Simulation summary

N diffusing outward at the W(100) surface, 1.2 N atoms/nm², from its most stable site up to 2.15 Å deep to that on the surface by BEEF-vdW + harmonic transition-state theory on rescaled rev-vdW-DF2 geometries and vibrations (remark: the same calculation in rev-vdW-DF2 missed its lab check) => decadic logarithm of the 200 °C rate coefficient in s⁻¹ -7.9, decadic logarithm of the 300 °C rate coefficient in s⁻¹ -4.3, decadic logarithm of the 400 °C rate coefficient in s⁻¹ -1.7
AlH2(dmap) adsorbed on Ni(111), dmap: 1-dimethylamino-2-propoxide by detailed balance with unit sticking on r²SCAN+rVV10//rev-vdW-DF2 (remark: the same calculation in rev-vdW-DF2 missed its lab check on binding energies; some starts fell apart, so it may be short-lived) => desorption rate constant at 200 °C, log10(k/s⁻¹) -11.0, desorption rate constant at 300 °C, log10(k/s⁻¹) -6.0, desorption rate constant at 400 °C, log10(k/s⁻¹) -2.5
gaseous GaMe2(NEtMe), name: (ethylmethylamido)dimethylgallium by binary-encounter-Bethe (BEB) theory on G0W0 levels//ωB97X-D3(BJ) (remark: not checked against measurements) => k_iz (Maxwellian, T_e = 2 eV) 6.5e-16 m³/s, k_iz (Maxwellian, T_e = 3 eV) 4.7e-15 m³/s, k_iz (Maxwellian, T_e = 5 eV) 2.9e-14 m³/s, k_iz (Maxwellian, T_e = 10 eV) 1.5e-13 m³/s
bare, unpassivated amorphous Al2O3, surface O atom (bonded to H and 2 Al; donating an H bond to O; 0.2 Å below the adsorbate-free surface's top heavy atom) beside reacted MeOH (split into CH3O (on Al) and H (on O)), coverage 0.90 per nm² by r²SCAN on r²SCAN+rVV10 geometries (remark: one small patch, and a learned potential made the glass; other products may be lower) => Bader atomic charge q(O) in the electronic ground state -1.54 e, Bader charge on O in the core-hole state, including the charge of the hole -0.88 e
hexagonal La2O3, chromium atom occupying a lanthanum lattice site, charge +1, spin 1, about C3v symmetry, nucleus: La with 7 O at 2.36 to 2.67 Å, 3.98 Å from the atom with the most spin, mean of 6 alike by r²SCAN on HSE06 geometries => spin-up minus spin-down electron count in the atom's Voronoi cell 0.001 electrons
beta-Ga2O3 (space group C2/m, monoclinic), defect pair of a zirconium atom occupying a gallium lattice site and a vacancy on the gallium sublattice, on the Ga site with 4 O neighbours at a mean 1.84 Å and the Ga site with 4 O neighbours at a mean 1.84 Å, net spin 2 μB at charge +2 and 1 μB at charge +1 by r²SCAN + one-dimensional multiphonon theory with HSE06 coupling (remark: the same atoms are lower as another defect; one charge is never the lowest (negative U); the spin is unsure; the pair isn't bound at some charges; one vibration describes it poorly; from an extrapolated curve; other routes probably dominate; such values missed their lab check badly, and real capture can be far faster) => direct multiphonon electron capture cross-section at 300 K, charge state +2 6.8e-17 cm²
Al4AsSb3 (space group P-43m, cubic), sodium atom occupying an aluminum lattice site, an ordered alloy by r²SCAN+rVV10 => Q_Bader(Na), q = -1 0.78 e, Q_Bader(Na), q = -2 0.78 e
Si2Ti (space group Fddd, orthorhombic), self-supporting film (orientation (111), thickness 0.87 nm), with a the shortest axis and c the longest, 14 atomic layers, both faces Si-terminated and cut 0.28 Å above the next Si layer, with 4.4 F atoms/nm² adsorbed in an ordered layer on the top face by RPBE on rescaled r²SCAN geometries (remark: this method missed its lab check on elements' work functions) => (Φ_top + Φ_bottom)/2 5.00 eV
Ge(GeH3)3-GeH3 + H2O2 reaction in water (Ge–Ge bond oxidation, Ge cluster model), 3 further explicit waters, etchant at 1 mol/L, one-step oxidation by B3LYP-D4/C-PCM (remark: this method missed its lab check; ωB97M-V's barriers for Ge and SiGe are far above those from measured etch rates) => rise in G at 25 °C evaluated between the same two points as the ωB97M-V barrier 166.5 kJ/mol
a single Zn adatom on bare Ge(100), with buckled dimers (p(2×2)) by transition-state theory on r²SCAN+rVV10 (remark: this method missed its lab check on barriers; a lower route may have been missed) => hop frequency per pathway in the easiest direction at 25 °C 15000 s⁻¹, hop frequency per pathway in the easiest direction at 100 °C 720000 s⁻¹, hop frequency per pathway in the easiest direction at 250 °C 6e+07 s⁻¹, hop frequency per pathway in the easiest direction at 400 °C 7e+08 s⁻¹
pristine GaAs (110) facet, surface As atom (bonded to 3 Ga, and to W of the adsorbate; 0.3 Å below the adsorbate-free surface's top heavy atom) beside the adsorbed product of the step WF6 → WF5* + F*, coverage 0.74 per nm² by r²SCAN ΔSCF on r²SCAN+rVV10 geometries (remark: its lab check passed, but had no case like this; its calibration, in a metal, may not carry over; the product may have lower forms; less sure, as electrons probably drifted into a level that the hole pulls down) => As 3d5/2 binding energy (referenced to the vacuum level of the adsorbate-free surface, calibrated to one measured line) 45.91 eV
reaction MoH2Cp2* + O* → MoH2(cyclo[CCHCHCHCH])(Cp)* + OH* on Mo(111) by rev-vdW-DF2 (remark: this method puts whole depositions too far uphill; an adsorbate's ring lies on the surface, and has nearly left its metal) => reaction energy at infinite separation of the adsorbed species 0.31 eV
reaction Cu(acac)2(g) + N2H4(g) → Cu(s) + 4/3 Hacac(g) + 2/3 CH3CCH(g) + 2/3 CH2CO(g) + NHNH(g) + 2/3 H2O(g), Hacac: acetylacetone (enol), acac: acetylacetonate by rev-vdW-DF2 (remark: this method missed its lab check, putting depositions too far uphill) => ΔE_elec of reaction 2.35 eV, Gibbs free energy change at 200 °C for gaseous reactants and products each at 1 bar 0.21 eV, Gibbs free energy change at 300 °C for gaseous reactants and products each at 1 bar -0.17 eV, Gibbs free energy change at 400 °C for gaseous reactants and products each at 1 bar -0.55 eV
Ga3AlP4 (space group P-43m), Mo on Ga's site, an ordered alloy, with the pure elements as reservoirs by HSE (remark: a hybrid suits this metal reservoir poorly; not checked against measurements) => E_form (E_F at midgap) 2.55 eV, lowest-formation-energy charge state at midgap 0.00 e, defect formation energy ΔH_D,q (q = +1, E_F = E_V) 1.52 eV, defect formation energy ΔH_D,q (q = 0, E_F = E_V) 2.55 eV, defect formation energy ΔH_D,q (q = -1, E_F = E_V) 4.26 eV
HfF4(-111), reaction Hf* + 4 F* + 2 HNMe2(g) → Hf vacancy + HfF2(NMe2)2(g) + 2 HF(g) at a top Hf atom (originally bonded to 6 F), 1.78 nm² cell by rev-vdW-DF2//r²SCAN+rVV10 (remark: r2SCAN+rVV10 missed its lab check on which materials etch) => overall ΔE per removed atom 4.51 eV
HfO4Zr (space group Pc, monoclinic), defect pair of an yttrium atom occupying a zirconium lattice site and interstitial hydrogen, net spin 0 μB at charge 0 and 1 μB at charge -1 by HISS (remark: one charge is never the lowest (negative U); the host also self-traps holes; such values missed their lab check) => vertical luminescence energy for valence-band hole capture, initial defect charge -1 4.96 eV
EtOH adsorbed on Si(111), with one OH on each top Si atom, coverage 0.87 per nm², intact by RPBE-D3//r²SCAN+rVV10 (remark: not checked against measurements; an idealized termination) => adsorption energy, negative when adsorption is favourable -0.75 eV
TeZn (space group F-43m, cubic), cleavage fracture on (100) planes, cut between atomic planes 1.53 Å apart, with Zn outermost on one side and Te on the other by r²SCAN (remark: on a k-mesh that may miss the band edges) => calculated band gap at a rigid opening of 1.05 Å 0.22 eV, calculated band gap at a rigid opening of 1.4 Å 0.00 eV, calculated band gap at a rigid opening of 1.9 Å 0.00 eV, calculated band gap at a rigid opening of 2.6 Å 0.00 eV, calculated band gap at a rigid opening of 3.6 Å 0.00 eV
SiHI2 adsorbed on Co/Si-terminated CoSi(100) precovered with 1.3 iPr-amd per nm², 1.56 nm² cell, iPr-amd: N,N'-diisopropylacetamidinate by rev-vdW-DF2 (remark: this method missed its lab check on clean surfaces; a bond is so stretched that an adsorbate may be little more than its pieces; the clean surface's cell may differ in width) => E_ads − E_ads(clean surface), positive if weaker 0.06 eV
h-BN (space group P6_3/mmc, hexagonal), defect pair of a magnesium atom occupying a boron lattice site and antisite nitrogen on the boron sublattice, at the measured lattice, charge +2, spin 1/2, about C1 symmetry, nucleus: Mg with 4 N at 1.94 to 2.11 Å, part of the defect, 1.97 Å from the atom with the most spin by PBEsol on HSE06 geometries (remark: the isotropic part lacks core polarization) => isotropic hyperfine constant a(²⁵Mg) 5.66 MHz, anisotropic ²⁵Mg hyperfine coupling constant b (A∥ = a + 2b) -0.59 MHz
gaseous NbO(NH2)2, name: diamidooxoniobium by binary-encounter-Bethe (BEB) theory on G0W0 levels//ωB97X-D3(BJ) (remark: not checked against measurements) => total electron ionization cross section at 8 eV 0.0857 Å², total electron ionization cross section at 10 eV 0.354 Å², total electron ionization cross section at 12 eV 1.05 Å², total electron ionization cross section at 15 eV 2.67 Å², total electron ionization cross section at 20 eV 5.35 Å², total electron ionization cross section at 30 eV 8.89 Å²
vapor-phase ligand metathesis of AlH(CH3)2 with SiF4 giving AlH(CH3)F and SiF3CH3 by ωB97X-D3(BJ) => activation entropy at 298 K and 1 bar relative to the separated reactants on the singlet surface -176.6 J/(mol K), zero-point energy of the singlet transition state relative to the separated reactants 8.5 kJ/mol
single adsorbed titanium atom on (0001)-oriented cobalt strained 3% in biaxial tension by r²SCAN+rVV10 (remark: this method missed its lab check on metal adatoms) => E_ads (vs. isolated atom, negative = bound) -4.915 eV
amorphous In-Zn oxide (In:Zn = 2:1), In atom (bonded to 5 O; to 6 O without the defect; 2.39 Å from the defect) at an O vacancy (charge 0; the missing O was bonded to 4 In; nearest metals In at 1.7 Å, In at 2.4 Å, In at 2.5 Å, In at 2.8 Å and Zn at 3.7 Å) by LAK on r²SCAN geometries (remark: such values missed their lab check, which had only other elements; a learned potential made the glass; includes a lasting rearrangement of the glass) => ¹¹⁵In NMR quadrupolar coupling parameter C_Q -72 MHz
1T-HfS2, beryllium atom occupying a hafnium lattice site, with the pure elements as reservoirs by HSE (remark: a hybrid suits this metal reservoir poorly; not checked against measurements) => E_form (E_F at midgap) 5.12 eV, lowest-formation-energy charge state at midgap -2 e, defect formation energy ΔH_D,q (q = 0, E_F = E_V) 5.28 eV, defect formation energy ΔH_D,q (q = -2, E_F = E_V) 6.98 eV
the gas-phase ion-pair formation e⁻ + GeMe3(NiPr2) → GeMe2(NiPr2)⁺ + CH3⁻ + e⁻ by PBE0-D3(BJ)//ωB97X-D3(BJ) (remark: not checked against measurements) => thermodynamic energy threshold E_thr at 0 K 8.71 eV
wurtzite GaN (space group P6_3mc, hexagonal), defect pair of a beryllium atom occupying a gallium lattice site and a phosphorus atom occupying a nitrogen lattice site, in its lowest form at each charge by HSE (remark: not checked against measurements) => lowest of the three principal elastic dipole components, charge +1, Fermi level pinned to the VBM (positive = lattice dilation) -3.2 eV, intermediate principal double-force moment of the defect (elastic dipole, positive = expansive), charge +1, Fermi level at the top of the valence band 11.5 eV, P_max(q = +1, E_F = E_VBM), largest eigenvalue of the elastic dipole tensor (positive = expansion) 18.3 eV
4H-CSi, defect pair of a phosphorus atom occupying a silicon lattice site and a vacancy on the silicon sublattice, on the hexagonal site of Si and the quasi-cubic site of Si, net spin 1 μB at charge -2 and 0 μB at charge -3 by HSE (remark: such energies were too low in their lab check) => vertical photoionisation energy for electron release from charge state -3 0.78 eV, vertical luminescence energy for valence-band hole capture, initial defect charge -3 2.36 eV, vertical absorption energy for exciting a valence band electron to the defect at charge -2 3.13 eV
the reaction CHC(O)CHCC* → CHCCHCC* + O* on Al/Ru-terminated RuAl(110) by rev-vdW-DF2 (remark: not checked against measurements) => reaction energy at infinite separation of the adsorbed species -0.95 eV
polar orthorhombic (Pca21) Hf0.25Zr0.75O2 with Ti on 3.12% of the cation sites, stress-free, one quasi-random Zr24Hf7TiO64 cell, single domain, axis 1 the long one and 3 along the polarization as counted from fluorite by r²SCAN (remark: not checked against measurements) => e33 piezoelectric coefficient -1.69 C/m², e31 piezoelectric coefficient -2.52 C/m², e32 piezoelectric coefficient -2.11 C/m², e15 piezoelectric coefficient -0.44 C/m², e24 piezoelectric coefficient 0.67 C/m²
SiO2 on pseudomorphic Si0.75Ge0.25(001) with the in-plane lattice constant of Si, Si dangling bond (backed by two Si and one Ge, a centre of the Pb family) with B in place of the Si near the interface, 0.9 Å into the Si0.75Ge0.25 from interface 1 by TASK (remark: one site in one model; shallow levels aren't counted) => most stable defect charge state with the Fermi energy at the valence-band maximum of Si0.75Ge0.25 0.00 e, q(E_F = E_CBM), Si0.75Ge0.25 -1 e
Al2Pt (space group Fm-3m, cubic), self-supporting film (orientation (110), thickness 0.21 nm), 1 atomic layer, 300 K, current along [1-10] by RPBE on rescaled r²SCAN geometries (remark: not checked against measurements) => ballistic-limit G/W 3.27 G₀/nm, ballistic conductance normalised to cross-sectional area 1.20 ×10¹⁵ S/m², ballistic G/A as a fraction of the bulk value 1.39, relative conductivity σ/σ_bulk (constant-τ approximation, same τ for both) 1.28